Computed values

| formula | symmetry | case | method | remark | result |
|---|---|---|---|---|---|
| In-Ga-Zn oxide (amorphous, 1:3:6 metal atomic ratio) | - | Zn atom (bonded to 4 O at 1.92 to 2.05 Å), pristine, quenched model 2 | LAK on r²SCAN geometries | such values missed their lab check; a learned potential made the glass | ⁶⁷Zn quadrupolar coupling constant C_Q 17.3 MHz |
| GaN | P63mc | interstitial Li at the I2 stacking fault on (0001), charge +1 | HSE06 on r²SCAN geometries | not checked against measurements | minimum segregation energy over sites in the planar fault, for the side of the polar fault on which the defect has the lower energy, negative if bound to the fault -0.278 eV |
| In-Ga-Zn oxide (amorphous, 2:3:1 metal atomic ratio) | - | O atom (neighbours Ga at 1.81 Å (which has 3 O), Ga at 1.86 Å (4 O), In at 2.23 Å (6 O); 3.09 Å from the defect) at an O vacancy (charge +1; the missing O was bonded to 2 In and 2 Ga; nearest metals Ga at 1.9 Å, In at 2.0 Å, In at 2.6 Å, Ga at 2.7 Å and Zn at 3.0 Å) | LAK on r²SCAN geometries | not checked against measurements; a learned potential made the glass; this form is never the stable one in HSE06 | ¹⁷O isotropic hyperfine coupling constant -58.0 MHz; ¹⁷O hyperfine tensor eigenvalue closest to zero -41.7 MHz; ¹⁷O hyperfine principal value (intermediate in magnitude) -42.1 MHz; ¹⁷O hyperfine coupling A<sub>zz</sub> (largest-magnitude principal value) -90.2 MHz |
| the aqueous cleavage of the Si-N bond of Si(NH2)3-NHSi(OH)3 (a cluster model of silicon nitride) by HF | - | 3 further explicit waters, etchant at 1 mol/L, associative path | PBE0-D3(BJ)/SMD//B3LYP-D4 | this method missed its lab check | Gibbs free energy of the reactant complex relative to the separated reactants at 25 °C -17.2 kJ mol⁻¹; Gibbs free energy of the first transition state (Si-F bond formation) relative to the separated reactants at 25 °C 10.0 kJ mol⁻¹; ΔG of the first intermediate (adduct) vs. separated reactants at 25 °C -47.4 kJ mol⁻¹; ΔG‡(TS2, H transfer) measured from the separated reactants at 25 °C -13.2 kJ mol⁻¹; Gibbs free energy of the second intermediate (adduct) relative to the separated reactants at 25 °C -32.8 kJ mol⁻¹; relative Gibbs energy of the third transition state (hydrogen transfer, 25 °C, separated reactants = 0) -14.4 kJ mol⁻¹ |
| Ru(EtCp)2 adsorbed on bare RuAl(110) | - | molecularly adsorbed at 1.00 per nm² | r²SCAN+rVV10 | this method missed its lab check; partly dissociated, with a bond stretched by over 18%; at best metastable, as a reacted form is lower in r2SCAN+rVV10 | adsorption energy E<sub>ads</sub> (negative = exothermic) -1.92 eV |
| gas-phase protolysis Cu(acac)2 + HI → Cu(acac)I + Hacac | - | Hacac: acetylacetone (enol), acac: acetylacetonate | ωB97X-D3(BJ) | - | interatomic distance R(Cu-I) of the newly created bond in the first product 2.40 Å; Mayer's bond order for the new copper-iodine bond in the first-listed product 1.16; Hirshfeld charge q(Cu) in the first product 0.54 e; H-O bond length in the second product (bond formed by the reaction) 1.01 Å; Mayer's bond order for the new hydrogen-oxygen bond in the second-listed product 0.86 |
| Ca/Zr co-substituted wurtzite AlN with cation-site fractions of 16.7% Ca and 16.7% Zr | - | (0001) film, +3% epitaxial strain, one Al<sub>32</sub>Ca<sub>8</sub>Zr<sub>8</sub>N<sub>48</sub> SQS supercell | r²SCAN+rVV10 | - | mass density ρ 3.582 g/cc; ω<sub>eff</sub>,⊥ of the polar phonons (⊥ c) 522 1/cm; effective polar-mode frequency along the c-axis 441 1/cm |
| nitrogen-containing SiO<sub>2</sub> on the ±(0001) surfaces of 4H-SiC | - | Si atom (bonded to 3 O at 1.62 to 1.63 Å and 1 C at 1.88 Å; 1.1 Å into the amorphous SiO2 from the interface at the C face (000-1) of 4H-SiC) in a stack | PBEsol ΔSCF on HSE06 geometries | atoms' shifts narrowly missed their lab check; one small model of the interface; the frozen core made Si's shifts 12% too large in test molecules; includes this model's interface dipole | core-level shift (CLS) of Si 2p from its mean binding energy at interior sites of the 4H-SiC 1.89 eV; initial-state component of the Si 2p BE shift (vs. mean BE inside the 4H-SiC) 0.94 eV; Si 2p binding-energy shift due to final-state effects (reference: average line inside the 4H-SiC) 0.95 eV |
| amorphous In-Ga-Zn oxide (In:Ga:Zn = 2:1:1) | - | O atom (bonded to 1 In, 2 Ga and 1 Zn at 1.85 to 2.24 Å), defect-free, quenched sample 2 | r2SCAN meta-GGA | such values missed their lab check; a learned potential made the glass | ¹⁷O quadrupole coupling constant (C_Q) 2.77 MHz; η<sub>Q</sub> 0.66 |
| cyclo[CH2CH2CH2CHCH] adsorbed on Si-terminated C54-TiSi2(111) | - | - | r²SCAN+rVV10//rev-vdW-DF2 | the same calculation in rev-vdW-DF2 missed its lab check | E<sub>ads</sub> (negative if bound) -0.87 eV; formation energy with CH<sub>4</sub>(g) and H<sub>2</sub>(g) as reference states 4.56 eV |
| gaseous GaH2(OH2) | - | name: aquadihydridogallium | PBE0-D3(BJ)//ωB97X-D3(BJ) | not checked against measurements | vertical ionisation energy (VIE) 7.11 eV; adiabatic ionization potential 5.82 eV; vertical first electron affinity 0.13 eV; AEA (anion consists of loosely bound fragments) 1.29 eV; negative-ion vertical detachment energy (ion made up of loosely held fragments) 2.06 eV |
| the gas-phase dissociative ionization e⁻ + Zn(nPr) → Zn⁺ + nPr + 2 e⁻ | - | - | ωB97M-V//ωB97X-D3(BJ) | not checked against measurements | thermodynamic energy threshold E<sub>thr</sub> at 0 K 9.89 eV |
| amorphous In-Zn oxide (In:Zn = 2:1) | - | O vacancy (charge +1; the missing O was bonded to 3 In; nearest metals In at 1.8 Å, In at 2.3 Å, In at 3.4 Å, In at 3.6 Å and In at 3.7 Å) | HSE06 hybrid DFT | not checked against measurements; a learned potential made the glass; it may ionize in a larger cell | E<sub>q</sub> − ½(E_(q−1) + E_(q+1)) (> 0: charge state q never stable) 0.21 eV |
| a-SiO<sub>2</sub> (4.1 OH/nm²) | - | reaction [C4H9O3P]H* + Ru(EtCp)2 → [C4H9O3P]Ru(EtCp)* + EtCpH (Ru(EtCp)2 = bis(ethylcyclopentadienyl)ruthenium) at a full inhibitor layer of butylphosphonic acid (bound by BuPO3H2 + OH* → PC4H10O3* + H2O; 3.4 per nm²), 1.45 nm² supercell, gas pressure 10 Pa | transition-state theory on rev-vdW-DF2//r²SCAN+rVV10 | not checked against measurements; an upper limit; from a constrained structure, not a true saddle; one patch of a glass that a learned potential made; the slab has a lower form; with estimated vibrations | Arrhenius activation energy of the surface reaction starting from the adsorbed state at 250 °C 3.01 eV; log10 of the rate constant from the adsorbed state in s⁻¹ at 250 °C -17.9; log10 of the backward rate constant (s⁻¹) at 250 °C 1.3; lg of the reactive collision probability at the surface at 250 °C -30.4 |
| amorphous phase of InGaZnO<sub>4</sub> (3 K/ps quench) | - | O atom (bonded to 1 In and 2 Zn; 2.26 Å from the defect) at an O vacancy (charge +2; the missing O was bonded to 1 In, 1 Ga and 2 Zn; nearest metals Zn at 2.1 Å, In at 2.2 Å, Zn at 2.3 Å, Ga at 2.6 Å and Ga at 3.6 Å) | HSE06 on r²SCAN geometries | such values missed their lab check; a learned potential made the glass; includes a lasting rearrangement of the glass | ¹⁷O quadrupole coupling constant (C_Q) 5.15 MHz |
| pentatitanium trisilicide | P6<sub>3</sub>/mcm | Ni impurity, rich conditions defined by equilibrium with the elemental solids or by vacancy formation energies falling to zero, other intermetallic or compound phases disregarded | RPBE on r²SCAN geometries | the same calculation in r2SCAN missed its lab check; a lower electronic state may exist; this route is in doubt | activation energy for Ti-vacancy-mediated diffusion at equilibrium under Ti-rich conditions, referenced to the most stable site 6.26 eV; Q (V_Ti mechanism, equilibrium, Si-rich, from the most stable site) 3.75 eV |
| Cu | Fm-3m | solute Ag on the (111) surface, unreconstructed, with the B step (close-packed, with a triangular microfacet), on the vicinal (332) surface with terraces 11.7 Å wide, one Ag per 7.6 Å of step, with Ag in place of a top-layer Cu atom at the step's foot | DFT (PBEsol) | converged only to about 0.04 eV | change in work function (Φ − Φ<sub>clean</sub>) 0.05 eV |
| rutile cell of 8 TiO<sub>2</sub> formula units in which germanium replaces 1 of the titanium atoms | - | (110) film coherently strained to RuO<sub>2</sub>, space group Cm, axes of the ideal rutile cell with a ≤ b | r²SCAN+rVV10 | not checked against measurements; for one orientation of the dopants; undoped rutile TiO2 comes out much too soft; includes local shifts around the defects | average polar shift of Ti in the a direction 0.005 Å; average polar shift of Ti in the b direction 0.005 Å; average polar displacement of Ti along c 0.045 Å |
| Si(100)-(2×1), with one NH2 and one H on each dimer, and every NH2 on the same side of the row | - | band of the Si-N stretch of NH2 bonded to Si (mixed with the motion of the slab's own bonds; one mode per cell) at the reacting site before the step N-H* + SiMe3(NMe2) → N-SiMe3* + HNMe2, 1.2 nm² cell | rev-vdW-DF2 | - | harmonic frequency ω 777 1/cm |
| aqueous conversion of [Al(HO2)2(H2O)4]⁺ (octahedral, singlet, ligand bound by 2 O, protonated at O ×2) to [Al(HO2)2(H2O)3]⁺ (trigonal bipyramidal, singlet, ligand bound by 2 O, protonated at O ×2) | - | balanced by liquid water; ligand, in any protonation state: peroxide | LC-ωPBE-D3(BJ)/SMD//B3LYP-D4 with no outer waters | not checked against measurements | standard Gibbs energy change at 25 °C 13.6 kJ mol⁻¹ |
| slab model of the tetragonal ZrO<sub>2</sub> (110) surface (P42/nmc, free-standing, 4 cation layers) | - | indexed with a = 3.6 Å, b = 3.6 Å, c = 5.2 Å, 2 × (O → 2 F) per 26 Å² surface cell on each side | LDA on r²SCAN+rVV10 geometries | not checked against measurements; the film left that phase as it relaxed, and what it became depends on the search; the bare film was held to its symmetry | total-energy change per oxygen atom of the bare film replaced by 2 F, with uptake of HF and release of H<sub>2</sub>O (exothermic if negative) -3.239 eV |
| phenol adsorbed on hydroxylated anatase TiO2(001), with 4.7 terminal OH per nm² | - | molecularly adsorbed at 0.78 per nm² | r²SCAN+rVV10 | the real surface's reconstruction is left out | smallest H-acceptor separation among surface-donated O-H···O hydrogen bonds 1.69 Å; largest Δd(O-H) on adsorption 0.021 Å; largest Δd(C-O) on adsorption 0.012 Å |
| 3C-silicon carbide | F-43m | vanadium-for-silicon substitution, in the q = +1 charge state | HSE06 hybrid DFT | from a small supercell, whose images affect the defect strongly | direction-independent on-site spring constant k of vanadium 28.5 eV/Å² |
| atomic O adsorbed on Ru(10-15) precovered with 8.9 CO per nm² | - | 1.35 nm² cell | rev-vdW-DF2 | this method missed its lab check on clean surfaces; the layer rearranges into a higher form than its reference, and a lower one may exist; the search may have missed a lower arrangement of the layer | formation energy with H<sub>2</sub>O(g) and H<sub>2</sub>(g) as reference states 0.13 eV; ΔΔE_ads vs. clean surface (positive = weaker binding) 0.91 eV |
| vacuum-separated Hf<sub>0.5</sub>Zr<sub>0.5</sub>O<sub>2</sub> (010) slab containing 6 cation planes and constructed from the non-centrosymmetric orthorhombic structure (space group Pca2_1) | - | bare slab in a 2×1 supercell, with c as the polar axis and Hf planes alternating with Zr planes | HSE06 on r²SCAN+rVV10 geometries | not checked against measurements | specific surface energy (mean of both faces) 1.60 J/m2; ΔE vs. bulk monoclinic (P21/c) 508.1 meV per cation; total energy of the corresponding bulk phase relative to the bulk m-phase (P21/c) 66.5 meV per cation; magnitude of the vacuum potential step across the slab 0.00 eV |
| gas-phase dissociation RuCp(SiH3)(CO)⁻ (rearranged) → RuCp(CO) + SiH3⁻ | - | - | ωB97M-V//ωB97X-D3(BJ) | not checked against measurements | energy of dissociation at 0 K 3.32 eV |
| single Ru atom on free-standing monolayer 1H-MoSe<sub>2</sub> with a single Mo vacancy | - | - | r²SCAN+rVV10 | this method missed its lab check | binding energy at the most stable site, relative to the free atom (positive = bound) 10.48 eV; energy at the most stable site relative to bulk Ru -3.80 eV; relative energy of the deepest site (zero: adatom on pristine sheet) -8.01 eV |
| gas-phase ligand exchange ZnCl2 + SiH3N(CH3)2 → Zn(N(CH3)2)Cl + SiH3Cl | - | - | PBE0-D3(BJ)//ωB97X-D3(BJ) | not checked against measurements | enthalpy of reaction at 298 K 72.2 kJ mol⁻¹ |
| O vacancy with added F near the amorphous HfO<sub>2</sub>/amorphous In<sub>3</sub>GaZn<sub>2</sub>O<sub>8</sub> interface | - | in the amorphous In<sub>3</sub>GaZn<sub>2</sub>O<sub>8</sub>, 2.9 Å away from interface 1 | HSE06 hybrid DFT | one site in one model; shallow levels aren't counted | charge state stable throughout the band gap of amorphous In<sub>3</sub>GaZn<sub>2</sub>O<sub>8</sub> 1 e |
| addition reaction MoOCl<sub>3</sub> + CH<sub>3</sub>OH → Mo(CH<sub>3</sub>O)(OH)Cl<sub>3</sub> in the gas phase | - | - | transition-state theory with Eckart tunneling on PW6B95-D3(BJ)//ωB97X-D3(BJ) | not checked against measurements; may be far slower at low pressure | log10 k at 100 °C (high-pressure limit, k in cm³ molecule⁻¹ s⁻¹) -23.3; log10 k at 200 °C (high-pressure limit, k in cm³ molecule⁻¹ s⁻¹) -21.8; log10 k at 300 °C (high-pressure limit, k in cm³ molecule⁻¹ s⁻¹) -20.6; log10 k at 400 °C (high-pressure limit, k in cm³ molecule⁻¹ s⁻¹) -19.7 |
| iridium | Fm-3m | (465) face, unreconstructed (111) vicinal | LDA on rescaled PBEsol geometries | not checked against measurements | specific surface energy 3.13 J/m2 |
| dissociative electron capture by V(OH)<sub>4</sub> in the gas phase giving V(OH)<sub>3</sub> + OH⁻ | - | - | PBE0-D3(BJ)//ωB97X-D3(BJ) | not checked against measurements | thermodynamic energy threshold E<sub>thr</sub> at 0 K 2.24 eV |